First-principles data

elementary step Al(CH₃)₃Cl* → Al(CH₃)₂Cl* + CH₃* on Al₃Sc(111) with mixed Al/Sc termination by rev-vdW-DF2 => Al-C distance in the transition state (breaking bond) 2.17 Å, magnitude of the transition state's imaginary frequency (rigid slab) 72 cm-1, net Bader charge on the adsorbate in the transition state -0.87 e, zero-point correction to the forward barrier -0.01 eV
clean (110) surface of tungsten, bis(tert-butylimido)bis(dimethylamido)molybdenum adsorbed on a full inhibitor layer of (dimethylamino)trimethylsilane (bound by SiMe3(NMe2) → SiC5H14N* + ½ H2; 2.0 per nm²), less one molecule per cell,, 1.48 nm² supercell by rev-vdW-DF2//r2SCAN+rVV10 (remark: not checked against measurements; the inhibitors move aside, over an unknown barrier) => molecular adsorption energy (negative if bound) -2.78 eV
gas-phase reaction Ir(acac)(chd) + H2 → IrH(chd) + Hacac, acac: acetylacetonato, chd: 1,3-cyclohexadiene by ωB97M(2)//ωB97M-V (remark: not checked against measurements; the saddle lies below the separated products; oxidative addition wasn't searched) => activation enthalpy at 298 K (one step, from separated reactants) 115.0 kJ/mol
Si₄₄N₆₂H₂₆ model of a-SiN:H with 20% hydrogen content, one CH4 molecule by transition-state theory on rev-vdW-DF2 on r2SCAN+rVV10 geometries (remark: not checked against measurements; the glass is a bond-switching model; uncertain by an order of magnitude or more; a real film may be far more permeable) => log10 of the permeability in mol/(m s Pa) (dilute gas, 25 °C, median over 5 cells) -81.1, log10 of the permeability in mol/(m s Pa) (dilute gas, 200 °C, median over 5 cells) -57.0, log10 of the permeability in mol/(m s Pa) (dilute gas, 400 °C, median over 5 cells) -44.8
the gas-phase dissociation Ru(CO)4(N2)⁻ (in loosely held pieces) → Ru(CO)3(N2)⁻ + CO by ωB97M-V//ωB97X-D3(BJ) (remark: not checked against measurements) => dissociation energy at 0 K 1.26 eV
alpha-quartz SiO₂ (No. 154), Os dopant on a Si site (OsSi), total spin moment of 2 μB in the 0 charge state and 3 μB in the -1 charge state, with a metastable structure in the 0 charge state by r2SCAN meta-GGA (remark: from an extrapolated curve; such barriers missed their lab check, and real ones can be far lower) => classical capture barrier from the configuration-coordinate curves (hole capture at charge -1) 1.52 eV
amorphous oxide with a metal composition of In:Ga:Zn = 5:1:3, Ga atom (bonded to 4 O; 2.97 Å from the defect) at interstitial H (charge -1; as H on metal; nearest metals Zn at 1.6 Å, Zn at 1.7 Å, Zn at 2.9 Å, In at 2.9 Å and Ga at 3.0 Å) by r2SCAN meta-GGA (remark: not checked against measurements; a learned potential made the glass; usually not the lowest form at this charge; without the cell's charged background, about 0.2 eV higher per unit of positive charge; with the core hole its sign may differ) => initial-state Ga 1s binding-energy shift (relative to its element's mean in the defect-free film) -0.44 eV, initial-state Ga 1s binding-energy shift (relative to the same atom without the defect) -0.29 eV
the reactant complex of the gas-phase addition MoO2F2 + CH3OH → MoO(CH3O)(OH)F2, singlet by ωB97X-D3(BJ) => entropy at 298 K and 1 bar relative to the separated reactants -154.3 J/(mol K), total Hirshfeld charge on the first reactant's atoms -0.23 e
hcp-Ru (21-31) twin boundary (solute: Ta), solute coverage of 1.07 nm⁻² by RPBE (remark: the same calculation in r2SCAN missed its lab check) => segregation energy from its most stable site in bulk Ru (negative if bound) (most stable site) -0.54 eV
an isolated pair of neutral Ga and Ba atoms, lowest electronic state found, spin-unrestricted by scalar-relativistic MP2 (remark: unlike r2SCAN's) => net number of unpaired spins (0.8 Å apart) 1
SF₆ adsorption on fluorinated monoclinic HfO₂(001), bridging F coverage 7.6 nm⁻², adsorbed as the whole molecule, 0.95 per square nanometre by RPBE-D3//r2SCAN+rVV10 (remark: not checked against measurements; one of several forms of this termination; the surface is metastable, as it has a lower form) => adsorption energy (negative if bound) -0.17 eV
bixbyite In₂O₃, F-H pair (Fᵢ–Hᵢ), charge +1, spin 1/2, about C1 symmetry, nucleus: In with 5 O at 2.10 to 2.21 Å and 1 F at 2.14 Å, 4.38 Å from the atom with the most spin by r2SCAN on HSE06 geometries (remark: the defect's images may have set the spin's place; the isotropic part lacks core polarization) => isotropic ¹¹⁵In hyperfine coupling a -148 MHz, axial ¹¹⁵In hyperfine coupling b (A∥ = a + 2b) 4.33 MHz